DFT results

r2SCAN+D3 predicts that tetragonal AgLu2H2 (I4/mmm) has a heat of formation of -0.60 eV per atom.

r2SCAN meta-GGA gives orthorhombic Au3Cs3Sb2 (Cmcm) a heat of formation of -0.58 eV per atom.

r2SCAN meta-GGA predicts that hexagonal CuScGe (P63mc) has a heat of formation of -0.71 eV per atom.

r2SCAN meta-GGA predicts that trigonal CrLiRb2I6 (P-3m1) has a heat of formation of -1.22 eV per atom.

r2SCAN meta-GGA gives tetragonal Fe2CaGe2 (I4/mmm) a heat of formation of -0.29 eV per atom.

r2SCAN meta-GGA predicts that orthorhombic CoK2As2 (Amm2) has a heat of formation of -0.41 eV per atom.

GGA-PBE gives AgCl3 (C2) a heat of formation of -0.25 eV per atom.

r2SCAN meta-GGA gives BaBr6 (I4/mcm) a heat of formation of -1.05 eV per atom.